According to transition-state theory on r²SCAN+rVV10, the reaction Si-F + HCl → Si-Cl + HF of one molecule with one Si-F bond in fluorosilicate glass (SiOF) with 7% F (modelled as Si36F8O68) (at one 1.58 Å bond picked as typical, with the attacked Si bonded to F at 1.58, O at 1.60, O at 1.60 and O at 1.62 Å, and the leaving F to 1 Si) (remark: not checked against measurements; the glass is a bond-switching model; no tunnelling or back reaction) has a log₁₀ A (pre-exponential factor A in s⁻¹, with zero-point correction, 900 °C) of 11.4.
At the DD-r²SCAN level, vanadium (V, which isn't a vacancy) on Hf's site in monoclinic HfO2 (P21/c) (net spin 1 μB at charge 0 and 2 μB at charge -1) (remark: from an extrapolated curve; such barriers missed their lab check, and real ones can be far lower) shows a classical e⁻ capture barrier (CCD curve crossing, q_initial = 0) of 1.47 eV.
At the optB88-vdW//rev-vdW-DF2 level, the reaction CH3C(CH2)N* → CH3C(CH)N* + H* on Si-terminated hexagonal MoSi2(10-11) (remark: the same calculation in rev-vdW-DF2 missed its lab check) shows an activation energy from the adsorbed reactant of 1.00 eV.
At the ωB97M-V//ωB97X-D3(BJ) level, the gas-phase ion-pair formation e⁻ + C5F10O → (CF3)2CFCO⁻ (as loosely held pieces) + CF3⁺ + e⁻ (parent molecule: perfluoro(3-methyl-2-butanone)) (remark: not checked against measurements) shows a thermodynamic energy threshold E_thr at 0 K of 9.78 eV.
At the r²SCAN+rVV10 on rescaled r²SCAN geometries level, a neutral vacancy on the tungsten sublattice (V_W) in WSi2 (I4/mmm, No. 139) (removed W referred to the pure element) (remark: not checked against measurements; vacancy energies converge slowly with the cell's size in this crystal) shows an E_f of 3.31 eV.
At the rev-vdW-DF2 level, an extra Se atom at an interstitial site inside free-standing monolayer GaSe (remark: such values missed their lab check) shows a (+/2+) CTL above the VBM of -0.77 eV, a (+/2+) CTL below the CBM of 2.64 eV, an ε(+2/+1) − E_vac of -6.79 eV, a (0/+) CTL above the VBM of -0.25 eV, a donor ionization energy (0/+) of 2.11 eV and an ε(+1/0) − E_vac of -6.27 eV.
At the CCSD(T)//ωB97X-D3(BJ) level, gaseous ZnH(NEtMe) (name: (ethylmethylamido)hydridozinc) (remark: not checked against measurements; the ion is at best metastable) shows an adiabatic electron affinity EA_ad of -0.31 eV and an anion VDE of 0.55 eV.
At the ωB97X-D3(BJ) level, gaseous BMeI2⁺ (doublet, rearranged, cation of: diiodo(methyl)borane) shows a vibrational zero-point energy of 1.116 eV, a harmonic wavenumber of the lowest-frequency vibration of 65 cm-1 and a largest harmonic wavenumber of 3169 cm-1.
At the HISS level, tungsten incorporated on the gallium sublattice (W_Ga) in InGaZnO4 (P2/m, No. 10) (with its cations ordered, net spin 0 μB at charge +3 and 1 μB at charge +2) (remark: such values missed their lab check) shows an energy released on relaxing charge state +3 from the equilibrium geometry of charge state +2 to its own of 1.17 eV, a S (q = +3, from the q = +2 geometry) of 28, an effective phonon energy at charge +3, +3/+2 configuration coordinate of 37 meV, an energy released on relaxing charge state +2 from the equilibrium geometry of charge state +3 to its own of 1.20 eV, a S (q = +2, from the q = +3 geometry) of 30 and an effective phonon energy at charge +2, +3/+2 configuration coordinate of 36 meV.
At the HSE06 level, interstitial H near the Si3N4/GaN interfaces on both polar faces (0.0 Å into the amorphous Si3N4 from interface 2, the N face, (000-1), of GaN against Si3N4, bonded to 1 N at charge +1, bonded to 1 N at charge -1, Fermi level at the VBM of GaN, against H2 molecules) (remark: one site in one model; the H stays a proton, with its electrons on the stack's own atoms; not checked against measurements) shows a defect formation energy in charge state 0 of 0.71 eV and a defect formation energy in charge state -1 of 1.45 eV.
At the RPBE level, the (21-34) twin boundary in hcp Os (remark: not checked against measurements) shows a W_sep (work of separation) of 4.83 J/m^2.
According to RPBE//r²SCAN+rVV10, the removal of one surface atom as CuBr(g) on initially unpassivated copper (110) surface with bromine adsorbed to an areal density of 16.7 atoms/nm² (0.72 nm² cell) (remark: not checked against measurements; a rebuilt layer, which a real surface needn't reach; an upper bound) has a minimum removal energy over the sites sampled, any ligands coming from the surface of 1.50 eV.
According to RPBE + transition-state theory with r²SCAN vibrations, the Al vacancy on Al/Y-terminated D019 Al3Y(10-10) (ideal cut, lowest-energy termination) (remark: the same calculation in r2SCAN missed its lab check on pure metals' adatoms; a lower path may exist; an unusually large prefactor, for which the harmonic approximation is untested) has a log₁₀(D⊥ / cm² s⁻¹) of the defect at 300 °C, perpendicular to [001] of -20.6, a decimal logarithm of the thickness-weighted surface mass diffusivity δD in cm³/s at 100 °C, across [001], in the stoichiometric crystal of -53.7, a decimal logarithm of the thickness-weighted surface mass diffusivity δD in cm³/s at 300 °C, across [001], in the stoichiometric crystal of -37.2 and a decimal logarithm of the thickness-weighted surface mass diffusivity δD in cm³/s at 400 °C, across [001], in the stoichiometric crystal of -32.6.
At the TASK on r²SCAN geometries level, InGaZnO4:Ge (R3m) at a doping concentration of 7.7×10²⁰ cm⁻³ (6.25% of Zn replaced) (crystal with Ga and Zn in separate layers, periodic array of neutral dopants, at the undoped r2SCAN lattice, no spin-orbit coupling) (remark: not checked against measurements) shows a doping-induced valence band edge shift (aligned at the host cores) of -0.069 eV, a VBM spectral weight of 83 %, a Ge share of the VB edge of 0.0 %, a CBM shift upon doping, with host-core alignment of -0.156 eV, a Bloch character retained by the conduction band edge of 98 % and a CBM weight on Ge of 1.5 %.
At the optB88-vdW//rev-vdW-DF2 level, the elementary step CH2CH* + * → CH2C* + H* on Ru(10-11) (remark: not checked against measurements) shows a reaction energy with each species adsorbed separately of -0.56 eV.
At the rev-vdW-DF2 level, the reaction Cu(hfac)2(g) + 2 Al(CH3CH(CH2)CH3)3(g) → CuAl2(s) + 3/2 CF3CHCHC(CF3)O(g) + 6 CH3C(CH2)CH3(g) + HCHO(g) + 3/2 CO(g) + 3 HF(g) (hfac: hexafluoroacetylacetonate) (remark: this method missed its lab check, putting depositions too far uphill) shows a reaction energy (electronic) of 3.98 eV, a ΔG_rxn (200 °C, each gas at 1 bar) of -4.53 eV, a ΔG_rxn (300 °C, each gas at 1 bar) of -6.15 eV and a ΔG_rxn (400 °C, each gas at 1 bar) of -7.77 eV.